YScN2 (C2), P-on-N substitution (site 1 of 3), site fraction 1/24 / PET-MAD-S 1.6 (machine-learned potential) / substitution energy E_sub: 2.35 eV
La6GaSb2 (P-62m) / GGA-PBEsol / DOS near EF (about ±0.2 eV): 1.158 states/eV per atom / shear modulus (VRH average): 20.64 GPa / Young's modulus (Voigt–Reuss–Hill average): 54.84 GPa / second-order elastic constant C11: 78.93 GPa / second-order elastic constant C12: 39.07 GPa / second-order elastic constant C13: 42.51 GPa
Ag4Zn2Al (Cmmm), neutral Al vacancy, 28-atom host supercell / r2SCAN meta-GGA / DOS near EF (about ±0.4 eV): 0.286 states/eV per atom
ThSe2Cl2 (C2/m) / PET-MAD-S 1.6+D3(BJ) (machine-learned potential) / volume per atom: 30.2 Å³ per atom
LaRhSb2 (P4/nmm), (101) facet, 12.0 Å slab / MS-B86bl / work function Φ: 3.97 eV
Hf2MoPtSi2 (Pmn21) / r2SCAN+D3(BJ)-ATM / DOS near EF (about ±0.4 eV): 0.507 states/eV per atom
NiCu6Zn (P4/mmm), neutral H at an interstitial site, 32-atom host supercell / r2SCAN meta-GGA / largest displacement magnitude among host-lattice atoms: 0.082 Å
In3Ga2As5 (C2), (100) facet, 18.7 Å slab / MACE-MPA-0 (machine-learned potential) / surface formation energy: 0.74 J m-2